## wurtzite AlN (space group P63mc), interstitial Mn, charge +1
GGA-PBEsol results
interatomic distance r between Mn and its 4th–6th closest Al atoms: 2.49 Å
radial spring constant between manganese and the 4th to 6th closest aluminum atoms: 2.8 eV/Å²